{"formula": "tetragonal SrHBr", "sg": "No. 129", "case": "(100) face, film thickness 10.5 Å", "xc": "PBE+D3", "electron affinity [eV]": 1.69}
{"formula": "baddeleyite-type HfO₂", "case": "(010) face, film thickness 5.2 Å", "xc": "PBEsol", "electron affinity [eV]": 1.95, "expt.": "HfO2 (phase not stated): electron affinity 2.5 eV"}
{"formula": "wulfenite (PbMoO₄)", "sg": "No. 88", "case": "(001) face, film thickness 9.2 Å", "xc": "RPBE", "electron affinity [eV]": 4.23}
{"formula": "hexagonal diamond Si", "sg": "No. 194", "case": "(10-10) face, slab thickness 6.6 Å, H-passivated", "xc": "HSEsol", "electron affinity [eV]": 3.42}
{"formula": "trigonal Ga₂AlAs₂Sb", "sg": "No. 156", "case": "(11-20) face, film thickness 6.2 Å", "xc": "r2SCAN", "electron affinity [eV]": 4.77}
{"formula": "wurtzite SiGe", "sg": "No. 186", "case": "(10-10) face, slab thickness 16.9 Å, H-passivated", "xc": "PBEsol", "electron affinity [eV]": 3.72}
{"formula": "2H-SiC", "sg": "P63mc", "case": "(11-20) surface, 10.8 Å film, hydrogen-capped", "xc": "PBE+D3(BJ)", "electron affinity [eV]": 2.19}
{"formula": "diamond (C)", "case": "(110) face, slab thickness 13.8 Å, H-passivated", "xc": "HSE06@PBE", "electron affinity [eV]": 0.81}
{"formula": "rutile-type SiO₂", "case": "(100) face, film thickness 10.5 Å", "xc": "LAK", "electron affinity [eV]": 3.52, "expt.": "SiO2 (phase not stated): electron affinity 0.9 eV"}
{"formula": "rock-salt YN", "case": "(110) face, film thickness 6.9 Å", "xc": "HSE06@PBE", "electron affinity [eV]": 1.63}
{"formula": "B1 MgO", "case": "(110) face, film thickness 8.9 Å", "xc": "PBE", "electron affinity [eV]": 2.25, "expt.": "MgO (Fm-3m): electron affinity 0.85 eV"}
{"formula": "4H-Ge", "case": "(0001) face, slab thickness 13.3 Å, H-passivated", "xc": "HSEsol", "electron affinity [eV]": 4.07}
{"formula": "SnGe2N4", "sg": "P21/m", "case": "(010) surface, 8.0 Å film", "xc": "r2SCAN", "electron affinity [eV]": 5.48}
{"formula": "zinc-blende HgSe", "sg": "No. 216", "case": "(110) face, film thickness 19.9 Å", "xc": "PBE", "electron affinity [eV]": 5.25}
{"formula": "InSbTe₃", "case": "2D form", "xc": "rSCAN", "remark": "doubtful", "electron affinity [eV]": 5.02}
{"formula": "monoclinic ZrTiO₄", "sg": "No. 12", "case": "(100) face, film thickness 6.1 Å", "xc": "PBEsol", "electron affinity [eV]": 4.05}
{"formula": "Bi2InSbTe6", "sg": "Cm", "case": "sheet, 1 layer", "xc": "LDA", "remark": "doubtful", "electron affinity [eV]": 4.97}
{"formula": "ScGaN2", "sg": "P3m1", "case": "(11-20) surface, 6.8 Å film", "xc": "PBE", "electron affinity [eV]": 2.51}
{"formula": "trirutile MgSb₂O₆", "case": "(100) face, film thickness 7.1 Å", "xc": "LDA", "electron affinity [eV]": 6.66}
{"formula": "GeSe2", "sg": "P-3m1", "case": "sheet, 1 layer", "xc": "RPBE+D3", "electron affinity [eV]": 5.21}
{"formula": "rock-salt PbS", "case": "(001) face, film thickness 15.0 Å", "xc": "HSE06", "electron affinity [eV]": 3.39, "expt.": "PbS (Fm-3m): electron affinity 4.6 eV (300 K)"}
{"formula": "trigonal In₃NAs₂", "sg": "No. 156", "case": "(11-20) face, film thickness 6.0 Å", "xc": "r2SCAN+D3(BJ)", "electron affinity [eV]": 4.49}
{"formula": "TiO2", "sg": "Pnma", "case": "(010) surface, 5.7 Å film", "xc": "PBE", "electron affinity [eV]": 4.38, "expt.": "TiO2 (phase not stated): electron affinity 4.1 eV"}
{"formula": "orthorhombic MgPbS₂", "sg": "No. 59", "case": "(010) face, film thickness 8.5 Å", "xc": "PBEsol", "electron affinity [eV]": 3.21}